| Formula | Space group | Functional | Result |
|---|---|---|---|
| CrAu5 | Cmmm | DFT-PBEsol | density of states N(E) averaged over approximately EF ± 0.2 eV 0.434 states/eV per atom; spin polarisation in the vicinity of the Fermi level 5.84 %; maximum spin magnetic moment on a single atom 3.370 μB |
| Ag4CuIn3 | P3m1 | BLYP | density of states N(E) averaged over approximately EF ± 0.2 eV 0.286 states/eV per atom |